With CCSD(T)//ωB97X-D3(BJ), we obtain for the gas-phase dissociative electron attachment e⁻ + InH → In⁻ + H (remark: not checked against measurements; an atom's spin-orbit lowering may be too small) a thermochemical threshold energy at 0 K of 2.16 eV.

Calculations on Ta_4 on single-layer WSe2 (lowest form found, unreacted with the surface) with HSE06+D3(BJ)//r2SCAN+rVV10 (remark: the same calculation in r2SCAN+rVV10 missed its lab check) yield a binding energy per atom against free atoms (positive if bound) of 4.67 eV.

With r2SCAN+rVV10, we obtain for the reaction H2O(g) → OH* + H* (dissociative adsorption; OH goes to the Ga atom and H to the N atom) at two bonded surface atoms (bare Ga and bare N) on clean GaN(11-20) (1.14 nm² cell) a Bader charge of the reacting N atom at the transition state of -1.62 e, a Bader charge of the reacting Ga atom at the transition state of 1.71 e, a Bader charge of the reacting O atom at the transition state of -1.20 e and a Bader charge of the reacting H atom at the transition state of 0.55 e.

Calculations on nitrogen substituting for oxygen in amorphous gallium zinc oxide with Ga:Zn = 1:5 (at an O site originally bonded to Zn at 1.90 Å, Zn at 1.95 Å, Zn at 1.99 Å, Zn at 2.06 Å) with r²SCAN (remark: a learned potential made the glass; not checked against measurements, and a related check on crystals missed; the RPA puts such levels lower in energy; one site in one model) yield a transition level below conduction band (+1/-1) of 0.98 eV.

Calculations on gaseous C2F3I⁺ (doublet, cation of: trifluoroiodoethylene) with ωB97X-D3(BJ) yield a shortest C-F bond length of 1.270 Å, a longest C-F bond length of 1.297 Å, a C-C distance of 1.403 Å and a C-I bond length of 1.989 Å.

Calculations on the H-loss channel forming In(OH)⁻ in DEA to gaseous InH(OH) with CCSD(T)//ωB97X-D3(BJ) (remark: not checked against measurements) yield a thermochemical threshold energy at 0 K of 0.74 eV.

With ωB97X-D3(BJ), we obtain for gaseous SiF3(Me-amd)⁺ (doublet, cation of: (N,N'-dimethylacetamidinato)trifluorosilane) a shortest Si-F distance (center to ligand) of 1.575 Å, a longest Si-F distance (center to ligand) of 1.585 Å, a shortest Si-N distance (center to ligand) of 1.878 Å, a longest Si-N distance (center to ligand) of 2.089 Å, a smallest F-Si-F angle of 103 degrees and a largest F-Si-F angle of 118 degrees.

With harmonic transition-state theory on RPBE//rev-vdW-DF2, we obtain for the reaction CH3NH* → CH3N* + H* on Ni/Si-terminated NiSi(010) (axes b < a < c) a log10 of the forward rate constant in s⁻¹ (200 °C) of 3.8, a log10 of the forward rate constant in s⁻¹ (300 °C) of 5.5, a log10 of the forward rate constant in s⁻¹ (400 °C) of 6.7 and a log10 of the backward rate constant in s⁻¹ (300 °C, per site at unit coverages) of 2.3.

Calculations on the gas-phase reaction GeCl3(OEt) → GeCl2(OEt) + Cl with a collision-limit estimate on ωB97M(2)//PBE0-D3(BJ) (remark: not checked against measurements) yield a log10 of an upper bound on the high-pressure rate constant in s⁻¹ (200 °C) of -24.9, a log10 of an upper bound on the high-pressure rate constant in s⁻¹ (300 °C) of -17.5 and a log10 of an upper bound on the high-pressure rate constant in s⁻¹ (400 °C) of -12.4.

Calculations on the reaction MoCp2H2 → MoH(C5H5)2* + H* (MoCp2H2 = bis(cyclopentadienyl)dihydridomolybdenum) on bare ruthenium(0001) (1.01 nm² cell, gas at 10 Pa) with transition-state theory on r2SCAN+rVV10 (remark: this method missed its lab check on sticking probabilities; a higher saddle may lie on the way; a lower path may exist; a structure isn't fully relaxed; assumes that the H is carried off; crowded by its periodic images; the adsorbed molecule has a nearly broken bond; with estimated vibrations) yield a log10 of the net rate per site in s⁻¹, ignoring competing reactions (150 °C) of -7.1, a log10 of the net rate per site in s⁻¹, ignoring competing reactions (250 °C) of -3.2, a log10 of the net rate per site in s⁻¹, ignoring competing reactions (350 °C) of -0.6 and a log10 of the net rate per site in s⁻¹, ignoring competing reactions (450 °C) of 1.3.

Calculations on the reaction Al(CH3)* → Al* + CH3* on Al-terminated Al3Ta(110) with harmonic transition-state theory on rev-vdW-DF2 (remark: this method missed its lab check on barriers) yield a log10 of the forward rate constant in s⁻¹ (200 °C) of 6.1, a log10 of the forward rate constant in s⁻¹ (300 °C) of 7.0, a log10 of the forward rate constant in s⁻¹ (400 °C) of 7.7 and a log10 of the backward rate constant in s⁻¹ (300 °C, per site at unit coverages) of 6.6.

With PBEsol ΔSCF on r2SCAN+rVV10 geometries, we obtain for a surface Zr atom (bonded to 6 O, and to C of the adsorbate; 1.6 Å below the adsorbate-free surface's top heavy atom) beside the adsorbed product of the step OH* + aniline → NHPh* + H2O on hydroxylated monoclinic ZrO2(-111), with 4.5 bridging OH per nm² (coverage 0.75 per nm²) (remark: its lab check passed, but had no case like this; the product may have lower forms; less sure for a transition metal in a compound) a core-level Zr 3d5/2 binding-energy shift (relative to the substrate's own line) of -0.31 eV.